DFT results

Formula  Space group  Case  Theory  Mean atomic volume [Å³ per atom]
stage-2 lithiated graphite (LiC$_{12}$)  -  +2.4% uniaxial deformation along [1$\bar{1}$00]  GFN1-xTB (tight binding)  8.7
Te$_2$As$_2$S  C2/m, monoclinic  -  PET-OMat-S+D3(BJ) (machine-learned potential)  25.0
ordered Sn$_{0.5}$Si$_{2.5}$C  Cm, monoclinic  -  RPBE  16.9
ordered Ga$_{0.5}$Al$_{1.5}$BAs$_3$  Cm, monoclinic  -  PET-OMat-S (machine-learned potential)  20.1